first transition state of Sc-N bond breaking in the aqueous etching of ScN by H3PO4 (modeled with the ScCl2(H2O)-NHSc(OH)2(H2O) cluster), 3 further explicit waters, etchant at 1 mol/L, a path on which the metal first binds the new group; at this point: Sc-O forms by B3LYP-D4/C-PCM => interatomic distance r(Sc-N) for the bond to the departing group 2.157 Å, absolute value of the imaginary frequency 68 cm⁻¹, forming Sc–O bond distance 3.357 Å, bond angle between the attacking and departing groups 72 degrees